First-principles data

monoclinic Sc2 Se3 [C2/m], I on the Se site (I_Se) (site 1 of 2), 1/18 substitution
functional: DFT (PBEsol)
theoretical largest gap near E_F: 0.451 eV
theoretical E_gap (HOMO-LUMO): 0.000 eV
observed: undoped Sc2 Se3 (Fddd): band gap = 2.13 eV

tetragonal Al5 Rh4 Ta1 [P4/mmm]
functional: DFT (r2SCAN)
cell length a: 2.953 Å
c: 15.90 Å
theoretical density: 8.715 g/cm3
mean nearest-neighbour distance: 2.597 Å
minimum atomic pair distance r_min: 2.566 Å